Within DFT (PBE), V2Se8I (space group I422, tetragonal) (+0.75% uniaxial strain along [110]) is found to have an average transverse strain of -0.219 %.

SiO2 (space group P6222) (-1.5% uniaxial strain along [0001]) was studied in DFT (PBE), where its average transverse strain equals 0.614 %.

Within DFT (PBEsol), CuIn3As2Se2 (space group P-4m2, tetragonal) (-1.5% uniaxial strain along [110]) (remark: doubtful) is found to have an average transverse strain of 0.610 %.

Within DFT (PBEsol), smithsonite (ZnCO3) (+1% uniaxial strain along [1-100]) is found to have an average transverse strain of -0.338 %.